Formula & System & Theory & Remark & Result \\
\hline
dehydrated amorphous SiO₂ with 1.4 free OH groups per nm² and strained, exposed Si atoms & reaction MoO2Cl2 → MoO2Cl2* (in which the surface's O-Si bond parts) at a full inhibitor layer of butanethiol (bound by BuSH → C4H9S* + H*; 0.7 per nm²), 1.45 nm² supercell & HSE06-D3(BJ)//r2SCAN+rVV10 & not checked against measurements; an unconfirmed saddle; one patch of a glass that a learned potential made; the slab has a lower form & ΔE‡ relative to the separated reactants -0.61 eV; E_a from the adsorbed state 0.20 eV \\
bare Mo(110) & reaction MoO2(acac)2 → MoO(acac)2* + O* (MoO2(acac)2 = bis(acetylacetonato)dioxomolybdenum), 1.54 nm² cell & r2SCAN+rVV10 & this method missed its lab check on barriers; a higher saddle may lie on the way; a lower path may exist; an unconfirmed saddle; other bonds change too & ΔE‡ relative to the separated reactants -6.34 eV; largest step barrier relative to a minimum on the path 0.00 eV \\
amorphous Si₃N₄ network & reaction Si-N + H2S → Si-SH + H-N of one molecule with one Si-N bond, attack on Si bonded to 4 N, cleaving one typical 1.81 Å bond to N that links 3 Si, at 114° and 125° to that bond & PBE0-D3(BJ) on r2SCAN+rVV10 geometries & barely checked against measurements; a learned potential made the glass; other bonds change too; probably about 0.2 eV too low, to judge by coupled cluster on molecules; the highest of 2 saddles; a higher saddle may lie on the way & transition state energy E_TS (referenced to the free gas and pristine glass) 4.28 eV \\
Ru (0001), bare & reaction RuCp2 → C10H9Ru* + H* (by C-H scission; RuCp2 = bis(cyclopentadienyl)ruthenium) at a full inhibitor layer of acetic acid (bound by AcOH → C2H3O2* + ½ H2; 7.6 per nm²), 1.57 nm² supercell & optB88-vdW//r2SCAN+rVV10 & not checked against measurements; from a constrained structure, not a true saddle; the inhibitors move aside, over an unknown barrier & ΔE‡ relative to the separated reactants 6.19 eV; E_a from the adsorbed state 6.65 eV; inhibitor-induced shift in transition-state energy (inhibited minus uninhibited surface, each at its best site) 7.75 eV \\
bare W(110) & reaction HfCl4 → HfCl3* + Cl* at a full inhibitor layer of N,N-dimethylaniline (bound by PhNMe2 → C8H10N* + ½ H2; 2.0 per nm²), less one molecule per cell,, 1.48 nm² cell & r2SCAN+rVV10 & not checked against measurements; from a constrained structure, not a true saddle & ΔE‡ relative to the separated reactants -3.28 eV; E_a from the adsorbed state 0.25 eV; inhibitor-induced shift in transition-state energy (inhibited minus uninhibited surface, each at its best site) -0.26 eV \\
amorphous Al2O3 with 7.2 OH per nm² & reaction SiCl4 → SiCl3* + Cl*, 1.11 nm² cell & ωB97M-V//r2SCAN+rVV10 & r2SCAN+rVV10 missed its lab check on barriers; a higher saddle may lie on the way; one patch of a glass that a learned potential made; other bonds change too; the slab has a lower form & ΔE‡ relative to the separated reactants -0.86 eV \\
bare Cu(111) & reaction [C4H9S]* + AlCl3 → Cl* + [C4H9S]AlCl2* at a full inhibitor layer of butanethiol (bound by BuSH → C4H9S* + ½ H2; 6.1 per nm²), less one molecule per cell,, 1.48 nm² cell & r2SCAN+rVV10 & not checked against measurements; the top may be a constrained point on the way into the layer & ΔE‡ relative to the separated reactants -0.32 eV \\
clean (100) surface of TiN & reaction [C4H7O]* + Hf(NMe2)4 → NMe2* + [C4H7O]Hf(NMe2)3* (Hf(NMe2)4 = tetrakis(dimethylamido)hafnium) at a full inhibitor layer of butanal (bound by butanal → C4H7O* + ½ H2; 5.6 per nm²), 1.78 nm² supercell & optB88-vdW//r2SCAN+rVV10 & not checked against measurements; from a constrained structure, not a true saddle & ΔE‡ relative to the separated reactants 2.88 eV; E_a from the adsorbed state 3.84 eV \\
amorphous HfO₂ surface with an OH density of 6.7 nm⁻² & reaction O-H* + HfCp(NMe2)3 → O-Hf(C5H5)(NMe2)2* + HNMe2 (HfCp(NMe2)3 = (cyclopentadienyl)tris(dimethylamido)hafnium) at a full inhibitor layer of hexanethiol (bound by HexSH + OH* → C6H13S* + H2O; 4.2 per nm²), less one molecule per cell,, 1.19 nm² supercell & ωB97M-V//r2SCAN+rVV10 & not checked against measurements; a surface atom is drawn up, over an unknown barrier; an unconfirmed saddle; one patch of a glass that a learned potential made & ΔE‡ relative to the separated reactants 0.94 eV; E_a from the adsorbed state 2.01 eV; inhibitor-induced shift in transition-state energy (inhibited minus uninhibited surface, each at its best site) 2.75 eV \\